Relaxed structures from a DFT study of SiH3SiH2 adsorbed on Mo(321) precovered with 6.3 Br per nm²

They can include metastable forms and reference structures, such as a clean host or a free molecule. Learned potentials proposed many of the starting structures, and made any amorphous part.

A slab (Br7H5Mo66Si2), relaxed in rev-vdW-DF2 with the first 30 atoms held:
80
Lattice="9.9571 0 0 -1.9914 11.1768 0 0 0 25" pbc="T T F"
Mo 0 0 6
Mo 7.966 1.863 6
Mo 5.974 3.726 6
Mo 3.983 5.588 6
Mo 1.991 7.451 6
Mo 0 9.314 6
Mo 2.987 0.532 6.841
Mo 0.996 2.395 6.841
Mo 8.961 4.258 6.841
Mo 6.97 6.121 6.841
Mo 4.978 7.983 6.841
Mo 2.987 9.846 6.841
Mo 5.974 1.065 7.683
Mo 3.983 2.927 7.683
Mo 1.991 4.79 7.683
Mo 0 6.653 7.683
Mo 7.966 8.516 7.683
Mo 5.974 10.379 7.683
Mo 8.961 1.597 8.525
Mo 6.97 3.46 8.525
Mo 4.978 5.322 8.525
Mo 2.987 7.185 8.525
Mo 0.996 9.048 8.525
Mo -0.996 10.911 8.525
Mo 3.983 0.266 9.366
Mo 1.991 2.129 9.366
Mo 0 3.992 9.366
Mo 7.966 5.854 9.366
Mo 5.974 7.717 9.366
Mo 3.983 9.58 9.366
Mo 6.982 0.813 10.219
Mo 4.988 2.672 10.23
Mo 3.015 4.529 10.223
Mo 1.027 6.387 10.207
Mo -0.972 8.234 10.221
Mo 6.983 10.105 10.205
Mo 0.014 10.626 11.003
Mo 0.031 1.31 11.069
Mo 8.006 3.188 11.069
Mo 6.015 5.026 11.073
Mo 4.016 6.903 11.063
Mo 2.037 8.768 11.064
Mo 4.987 0.019 11.848
Mo 3.004 1.859 11.919
Mo 1.039 3.724 11.868
Mo -0.956 5.571 11.913
Mo 6.964 7.45 11.865
Mo 4.995 9.308 11.899
Mo 8.022 0.475 12.692
Mo 2.047 6.088 12.746
Mo -0.015 7.943 12.713
Mo 6.028 2.314 12.783
Mo 4.043 4.226 12.845
Mo 7.953 9.779 12.771
Mo 1 1.009 13.46
Mo 7.051 4.885 13.487
Mo 5.06 6.693 13.459
Mo 2.966 8.607 13.523
Mo 0.963 10.358 13.463
Mo 8.966 2.909 13.585
Mo 3.963 1.568 14.347
Mo 1.781 3.437 14.255
Mo 0.061 5.347 14.315
Mo 5.986 9.079 14.308
Mo 3.929 10.879 14.318
Mo 7.943 7.131 14.366
H 0.464 10.01 15.241
Br 7 3.024 15.298
Br 2.166 6.913 15.377
Br 3.887 3.883 15.649
Si 1.908 10.609 15.819
Br 0.352 1.909 15.876
H 3.357 0.965 16.058
Br 5.737 7.109 16.065
Br 5.506 10.624 16.38
Br -0.948 6.136 16.577
Si 1.792 9.804 18.024
H 2.653 8.593 18.161
H 0.384 9.46 18.384
H 2.297 10.879 18.929

A slab (Br7H5Mo66Si2), relaxed in rev-vdW-DF2 with the first 30 atoms held:
80
Lattice="9.9571 0 0 -1.9914 11.1768 0 0 0 25" pbc="T T F"
Mo 0 0 6
Mo 7.966 1.863 6
Mo 5.974 3.726 6
Mo 3.983 5.588 6
Mo 1.991 7.451 6
Mo 0 9.314 6
Mo 2.987 0.532 6.841
Mo 0.996 2.395 6.841
Mo 8.961 4.258 6.841
Mo 6.97 6.121 6.841
Mo 4.978 7.983 6.841
Mo 2.987 9.846 6.841
Mo 5.974 1.065 7.683
Mo 3.983 2.927 7.683
Mo 1.991 4.79 7.683
Mo 0 6.653 7.683
Mo 7.966 8.516 7.683
Mo 5.974 10.379 7.683
Mo 8.961 1.597 8.525
Mo 6.97 3.46 8.525
Mo 4.978 5.322 8.525
Mo 2.987 7.185 8.525
Mo 0.996 9.048 8.525
Mo -0.996 10.911 8.525
Mo 3.983 0.266 9.366
Mo 1.991 2.129 9.366
Mo 0 3.992 9.366
Mo 7.966 5.854 9.366
Mo 5.974 7.717 9.366
Mo 3.983 9.58 9.366
Mo 6.977 0.811 10.221
Mo 4.993 2.664 10.209
Mo 3.011 4.53 10.233
Mo 1.025 6.386 10.207
Mo -0.981 8.242 10.229
Mo 6.985 10.113 10.201
Mo 0.009 10.627 11.009
Mo 0.027 1.313 11.066
Mo 7.99 3.191 11.075
Mo 6.026 5.039 11.061
Mo 4.025 6.911 11.083
Mo 2.037 8.761 11.065
Mo 4.977 0.03 11.838
Mo 1.021 3.707 11.843
Mo 3.001 1.848 11.919
Mo -0.956 5.569 11.91
Mo 6.988 7.474 11.87
Mo 4.992 9.307 11.902
Mo 8.011 0.472 12.683
Mo 4.012 4.207 12.732
Mo 0.006 7.937 12.722
Mo 5.979 2.345 12.803
Mo 2.018 6.063 12.787
Mo 7.953 9.787 12.781
Mo 0.993 1.05 13.469
Mo 6.987 4.958 13.501
Mo 5.012 6.644 13.477
Mo 3.01 8.656 13.527
Mo 0.961 10.355 13.456
Mo 8.974 2.907 13.573
Mo 1.897 3.44 14.297
Mo 0.061 5.238 14.267
Mo 6.016 9.086 14.348
Mo 3.917 10.9 14.297
Mo 3.94 1.562 14.4
Mo 7.951 7.158 14.389
H 0.466 9.946 15.224
Br 6.919 3.1 15.267
Br 3.05 6.778 15.28
Si 1.918 10.508 15.805
Br 0.282 1.916 15.866
H 3.335 0.82 16.055
Br 3.624 3.451 16.265
Br 5.485 10.775 16.331
Br -0.335 6.51 16.417
Br 6.421 7.558 16.472
Si 1.845 9.696 18.008
H 2.595 8.409 18.095
H 0.431 9.486 18.44
H 2.496 10.717 18.88

A slab (Br7H5Mo66Si2), relaxed in rev-vdW-DF2 with the first 30 atoms held:
80
Lattice="9.9571 0 0 -1.9914 11.1768 0 0 0 25" pbc="T T F"
Mo 0 0 6
Mo 7.966 1.863 6
Mo 5.974 3.726 6
Mo 3.983 5.588 6
Mo 1.991 7.451 6
Mo 0 9.314 6
Mo 2.987 0.532 6.841
Mo 0.996 2.395 6.841
Mo 8.961 4.258 6.841
Mo 6.97 6.121 6.841
Mo 4.978 7.983 6.841
Mo 2.987 9.846 6.841
Mo 5.974 1.065 7.683
Mo 3.983 2.927 7.683
Mo 1.991 4.79 7.683
Mo 0 6.653 7.683
Mo 7.966 8.516 7.683
Mo 5.974 10.379 7.683
Mo 8.961 1.597 8.525
Mo 6.97 3.46 8.525
Mo 4.978 5.322 8.525
Mo 2.987 7.185 8.525
Mo 0.996 9.048 8.525
Mo -0.996 10.911 8.525
Mo 3.983 0.266 9.366
Mo 1.991 2.129 9.366
Mo 0 3.992 9.366
Mo 7.966 5.854 9.366
Mo 5.974 7.717 9.366
Mo 3.983 9.58 9.366
Mo 6.982 0.795 10.235
Mo 4.987 2.653 10.213
Mo 3.002 4.53 10.235
Mo 1.005 6.381 10.204
Mo -0.976 8.262 10.209
Mo 7.006 10.114 10.209
Mo 0.041 1.328 11.046
Mo 4.014 6.891 11.045
Mo 7.988 3.182 11.052
Mo 6.003 5.031 11.085
Mo 2.048 8.753 11.063
Mo 0.046 10.64 11.074
Mo 4.983 0.002 11.893
Mo 3.006 1.863 11.899
Mo 1.014 3.72 11.868
Mo -0.983 5.588 11.866
Mo 7.011 7.456 11.868
Mo 5.002 9.268 11.9
Mo 7.965 0.446 12.684
Mo 3.982 4.152 12.749
Mo 0.098 7.938 12.705
Mo 7.973 9.805 12.713
Mo 5.956 2.345 12.817
Mo 2.014 6.029 12.81
Mo 8.946 2.951 13.417
Mo 0.952 1.127 13.512
Mo 6.944 4.845 13.514
Mo 3.07 8.627 13.466
Mo 0.97 10.423 13.495
Mo 4.992 6.598 13.554
Mo -0.042 5.271 14.286
Mo 8.077 7.191 14.27
Mo 3.931 10.852 14.291
Mo 3.942 1.537 14.386
Mo 1.887 3.368 14.381
Mo 5.982 9.068 14.389
Br 7.071 2.938 15.313
Br 2.939 6.734 15.251
Br 0.072 8.654 15.393
Br 7.578 11.066 15.413
Si 6.192 6.609 15.819
H 5.024 9.815 15.849
H 7.831 6.623 16.055
Br 3.665 3.294 16.299
Br 4.677 0.074 16.52
Br 0.417 4.23 16.559
H 5.843 5.672 16.944
Si 5.55 8.663 16.934
H 4.241 8.443 17.622
H 6.505 9.317 17.88

A slab (Br7H5Mo66Si2), relaxed in rev-vdW-DF2 with the first 30 atoms held:
80
Lattice="9.9571 0 0 -1.9914 11.1768 0 0 0 25" pbc="T T F"
Mo 0 0 6
Mo 7.966 1.863 6
Mo 5.974 3.726 6
Mo 3.983 5.588 6
Mo 1.991 7.451 6
Mo 0 9.314 6
Mo 2.987 0.532 6.841
Mo 0.996 2.395 6.841
Mo 8.961 4.258 6.841
Mo 6.97 6.121 6.841
Mo 4.978 7.983 6.841
Mo 2.987 9.846 6.841
Mo 5.974 1.065 7.683
Mo 3.983 2.927 7.683
Mo 1.991 4.79 7.683
Mo 0 6.653 7.683
Mo 7.966 8.516 7.683
Mo 5.974 10.379 7.683
Mo 8.961 1.597 8.525
Mo 6.97 3.46 8.525
Mo 4.978 5.322 8.525
Mo 2.987 7.185 8.525
Mo 0.996 9.048 8.525
Mo -0.996 10.911 8.525
Mo 3.983 0.266 9.366
Mo 1.991 2.129 9.366
Mo 0 3.992 9.366
Mo 7.966 5.854 9.366
Mo 5.974 7.717 9.366
Mo 3.983 9.58 9.366
Mo 6.975 0.804 10.208
Mo 4.993 2.664 10.232
Mo 3.007 4.53 10.229
Mo 1.029 6.382 10.225
Mo -0.967 8.243 10.208
Mo 6.991 10.11 10.205
Mo 0.031 1.312 11.032
Mo 7.991 3.18 11.012
Mo 0.034 10.614 11.039
Mo 6.016 5.048 11.071
Mo 4.019 6.904 11.082
Mo 2.017 8.753 11.059
Mo 4.976 9.314 11.833
Mo 3.007 1.851 11.905
Mo 1.044 3.727 11.9
Mo -0.942 5.585 11.881
Mo 6.992 7.458 11.901
Mo 2.971 11.171 11.927
Mo 7.954 0.472 12.713
Mo 5.994 2.331 12.75
Mo 7.976 9.807 12.712
Mo 4.091 4.205 12.768
Mo 2.052 6.092 12.838
Mo 0.004 7.937 12.79
Mo 7.009 4.786 13.439
Mo 0.949 0.992 13.457
Mo 8.943 2.958 13.456
Mo 5.054 6.775 13.488
Mo 3.045 8.555 13.504
Mo 0.966 10.35 13.533
Mo 1.983 3.353 14.287
Mo -0.165 5.301 14.326
Mo 5.945 9.069 14.324
Mo 4.065 10.912 14.266
Mo 3.776 1.586 14.383
Mo 8.033 7.201 14.375
H 0.216 0.62 15.151
H 8.548 2.47 15.233
Br 5.181 4.897 15.288
Si 0.179 2.203 15.645
Br 2.053 5.731 15.558
Br 5.832 1.557 16.122
Br 3.89 8.932 16.099
Br 0.875 10.881 16.084
Br 7.562 8.943 16.314
Br 8.587 5.702 16.569
Si -0.255 1.763 17.917
H 8.716 0.649 18.047
H 9.149 3.002 18.538
H 1.022 1.388 18.59

A slab (Br7H5Mo66Si2), relaxed in rev-vdW-DF2 with the first 30 atoms held:
80
Lattice="9.9571 0 0 -1.9914 11.1768 0 0 0 25" pbc="T T F"
Mo 0 0 6
Mo 7.966 1.863 6
Mo 5.974 3.726 6
Mo 3.983 5.588 6
Mo 1.991 7.451 6
Mo 0 9.314 6
Mo 2.987 0.532 6.841
Mo 0.996 2.395 6.841
Mo 8.961 4.258 6.841
Mo 6.97 6.121 6.841
Mo 4.978 7.983 6.841
Mo 2.987 9.846 6.841
Mo 5.974 1.065 7.683
Mo 3.983 2.927 7.683
Mo 1.991 4.79 7.683
Mo 0 6.653 7.683
Mo 7.966 8.516 7.683
Mo 5.974 10.379 7.683
Mo 8.961 1.597 8.525
Mo 6.97 3.46 8.525
Mo 4.978 5.322 8.525
Mo 2.987 7.185 8.525
Mo 0.996 9.048 8.525
Mo -0.996 10.911 8.525
Mo 3.983 0.266 9.366
Mo 1.991 2.129 9.366
Mo 0 3.992 9.366
Mo 7.966 5.854 9.366
Mo 5.974 7.717 9.366
Mo 3.983 9.58 9.366
Mo 6.983 0.795 10.189
Mo 4.989 2.67 10.221
Mo 2.998 4.54 10.227
Mo 1.018 6.395 10.244
Mo -0.966 8.238 10.208
Mo 6.993 10.108 10.214
Mo 0.031 1.318 11.006
Mo 7.99 3.182 10.993
Mo 6.008 5.056 11.063
Mo 4.011 6.903 11.094
Mo 2.024 8.747 11.093
Mo 0.038 10.621 11.064
Mo 4.987 9.31 11.841
Mo 2.991 1.887 11.879
Mo 1.035 3.723 11.876
Mo -0.955 5.59 11.909
Mo 7.001 7.457 11.902
Mo 2.996 11.155 11.906
Mo 7.949 0.47 12.72
Mo 6.01 2.326 12.679
Mo 7.979 9.825 12.7
Mo 4.075 4.179 12.804
Mo -0.025 7.92 12.832
Mo 2.042 6.007 12.858
Mo 8.921 2.904 13.41
Mo 6.991 4.79 13.422
Mo 0.99 1.016 13.513
Mo 5.033 6.774 13.501
Mo 1.017 10.478 13.481
Mo 3.025 8.517 13.568
Mo 3.917 1.568 14.346
Mo 5.954 9.058 14.311
Mo 4.055 10.92 14.288
Mo 1.905 3.383 14.371
Mo -0.178 5.197 14.369
Mo 7.978 7.224 14.4
H 8.441 2.111 14.998
H 0.916 0.2 15.214
Br 5.191 4.877 15.284
Br 0.825 8.711 15.296
Br 2.079 5.697 15.611
Si -0.193 2.884 15.711
H 3.366 0.534 15.794
Si 1.929 1.347 15.917
Br 5.881 1.524 16.181
Br 4.067 9.041 16.215
Br 7.523 9.03 16.341
Br 8.558 5.839 16.598
H 9.323 2.553 17.105
H 1.658 0.927 17.33

A slab (Br7Mo66), relaxed in rev-vdW-DF2 with the first 30 atoms held:
73
Lattice="9.9571 0 0 -1.9914 11.1768 0 0 0 25" pbc="T T F"
Mo 0 0 6
Mo 7.966 1.863 6
Mo 5.974 3.726 6
Mo 3.983 5.588 6
Mo 1.991 7.451 6
Mo 0 9.314 6
Mo 2.987 0.532 6.841
Mo 0.996 2.395 6.841
Mo 8.961 4.258 6.841
Mo 6.97 6.121 6.841
Mo 4.978 7.983 6.841
Mo 2.987 9.846 6.841
Mo 5.974 1.065 7.683
Mo 3.983 2.927 7.683
Mo 1.991 4.79 7.683
Mo 0 6.653 7.683
Mo 7.966 8.516 7.683
Mo 5.974 10.379 7.683
Mo 8.961 1.597 8.525
Mo 6.97 3.46 8.525
Mo 4.978 5.322 8.525
Mo 2.987 7.185 8.525
Mo 0.996 9.048 8.525
Mo -0.996 10.911 8.525
Mo 3.983 0.266 9.366
Mo 1.991 2.129 9.366
Mo 0 3.992 9.366
Mo 7.966 5.854 9.366
Mo 5.974 7.717 9.366
Mo 3.983 9.58 9.366
Mo 6.989 0.807 10.207
Mo 4.994 2.668 10.211
Mo 3.004 4.531 10.208
Mo 1.012 6.39 10.241
Mo -0.973 8.24 10.201
Mo 6.989 10.119 10.222
Mo 0.038 1.315 11.049
Mo 8.011 3.179 11.053
Mo 6.01 5.047 11.077
Mo 4.023 6.902 11.079
Mo 2.028 8.752 11.082
Mo 0.045 10.608 11.064
Mo 2.998 1.865 11.819
Mo 4.998 9.325 11.843
Mo 1.013 3.719 11.9
Mo -0.979 5.593 11.892
Mo 6.999 7.457 11.905
Mo 3.004 11.149 11.923
Mo 5.989 2.319 12.721
Mo 2.004 6.046 12.749
Mo 7.996 9.824 12.699
Mo 7.961 0.491 12.776
Mo 3.989 4.192 12.77
Mo -0.021 7.908 12.81
Mo 0.989 1.083 13.458
Mo 8.95 2.969 13.459
Mo 6.986 4.759 13.456
Mo 4.992 6.762 13.499
Mo 0.991 10.536 13.496
Mo 3.013 8.484 13.555
Mo 3.954 1.591 14.327
Mo 2.02 3.309 14.271
Mo 7.97 7.19 14.345
Mo 5.935 9.065 14.283
Mo 4.018 10.912 14.325
Mo -0.075 5.243 14.377
Br 0.917 8.63 15.241
Br 5.03 4.881 15.281
Br 4.14 8.945 16.208
Br 7.651 9.095 16.2
Br 5.298 1.219 16.447
Br 1.613 4.593 16.399
Br 8.381 5.721 16.486
